InBSb2 [No. 160] | MACE-MPA-0 (machine-learned potential) | volume: 26.2 Å³ per atom
YSc2GaN4 [No. 139], (100) plane strained biaxially by -3% | SevenNet-l3i5 (machine-learned potential) | volume: 11.6 Å³ per atom